We ran transition-state theory on rev-vdW-DF2//r2SCAN+rVV10 on the etch step (*O)2Si(OH)2 + HF(g) → (*O)2SiF(OH) + H2O(g) (HF replacing OH) on amorphous SiO2 surface bearing 4.1 OH per square nanometre (one Si at the site coordinated before the step to O at 1.60, 1.63, 1.64 and 1.64 Å, 1.45 nm² simulation cell) (remark: r2SCAN+rVV10 missed its lab check on barriers; one patch of a glass that a learned potential made; one site of one small amorphous model; the surface is metastable, as it has a lower form) and found that its log10 of the rate of crossing the barrier in s⁻¹ (from the gas at 1 Torr, per free site, 25 °C) is -1.9, its log10 of the rate of crossing the barrier in s⁻¹ (from the gas at 1 Torr, per free site, 250 °C) is -0.2, its log10 of the rate of crossing the barrier in s⁻¹ (from the gas at 1 Torr, per free site, 600 °C) is 0.8, its log10 of the rate constant of crossing the barrier in s⁻¹ (from the adsorbed state, 25 °C) is -1.1, its log10 of the rate constant of crossing the barrier in s⁻¹ (from the adsorbed state, 250 °C) is 4.4 and its log10 of the rate constant of crossing the barrier in s⁻¹ (from the adsorbed state, 600 °C) is 7.3. We ran transition-state theory on rev-vdW-DF2//r2SCAN+rVV10 on the etch step (*O)2(*SiCl)SiCl + HCl(g) → (*O)(*SiCl)SiCl2 + *OH (HCl breaking the Si-O back bond; O inserted in two of its back bonds) on chlorine-passivated Si(100)-2×1 surface with one chlorine atom on each dimer atom (simulation cell of 1.18 nm²) (remark: r2SCAN+rVV10 missed its lab check on barriers) and found that its log10 of the rate of crossing the barrier in s⁻¹ (from the gas at 1 Torr, per free site, 25 °C) is -16.8, its log10 of the rate of crossing the barrier in s⁻¹ (from the gas at 1 Torr, per free site, 250 °C) is -8.5, its log10 of the rate of crossing the barrier in s⁻¹ (from the gas at 1 Torr, per free site, 600 °C) is -3.9, its log10 of the rate constant of crossing the barrier in s⁻¹ (from the adsorbed state, 25 °C) is -11.0 and its log10 of the rate constant of crossing the barrier in s⁻¹ (from the adsorbed state, 250 °C) is -1.9.